clean Cu(110) + 16.7 Cl/nm², recoil ejection of Cl from the surface, kick along the outward normal to the Cl atom, which has 2 Cl-Cu bonds to the surface and lies 2.61 Å below the highest atom, 0.72 nm² cell at 0 K, one trajectory after a recoil of 5.866 eV by r2SCAN molecular dynamics → PE gain (t = 77.76 fs) 3.36 eV, PE gain (t = 91.66 fs) 3.66 eV, PE gain (t = 110.13 fs) 3.86 eV, PE gain (t = 130.1 fs) 3.96 eV, PE gain (t = 147.74 fs) 3.95 eV